Calculated properties

crystal, symmetry, theory, calculated least direct gap with spin-orbit coupling [eV]
PbTiO3, R-3, r2SCAN+rVV10, 2.51